Computed values

[rev-vdW-DF2] α-cristobalite SiO2(101) with 4.9 single silanols per nm², band of the torsion of OH bonded to Si (one mode per cell) at the reacting site after the step Hf-O-H* + ZrCl4 → Hf-O-ZrCl3* + HCl (earlier: HfCl4 binds at O-H and loses Cl as HCl, then H2O replaces the grafted group's Cl with OH, releasing HCl (three times)), 1.6 nm² cell (remark: not checked against measurements; the product may have lower forms; less sure, as it couples to atoms that were held): infrared intensity (per cell, field normal to the surface) = 0.1 km/mol
[rev-vdW-DF2] Si(110)–H surface, band of the bend of SiH bonded to Ge and two Si (2 modes per cell) at the reacting site before the step H* + H* → H2(g) (at two bonded surface atoms (Ge-H and Ge-H)), supercell cross-section 1.3 nm² (remark: not checked against measurements): infrared intensity (per cell, field normal to the surface) = 1.0 km/mol